Computed values

Compound, Space group, Case, Functional, Remark, Result
LiF, -, "(001) surface slab, ca. 10 Å thick", HSE06@PBE, -, calculated Eg^dir 8.836 eV
Sn2Ge2P2IBr, -, 2D form, PBEsol, -, ⟨dNN⟩ 2.601 Å; thickness d from the bottommost to the topmost atom 9.118 Å; a 3.876 Å; lattice parameter b 4.481 Å; mean interatomic distance between iodine and its 2 nearest neighbouring atoms 3.037 Å; mean interatomic distance between bromine and its 2 nearest neighbouring atoms 2.843 Å
Ta5NbC3N3, Amm2, "(010) surface, 13.6 Å film", PBEsol, -, calculated bandgap 0.00 eV
PbSnSeS, -, sheet, PW91, doubtful: it includes the strain energy of another functional's geometry, ΔE_mix vs. isostructural 2D PbSnS2 and 2D PbSnSe2 10.91 meV atom⁻¹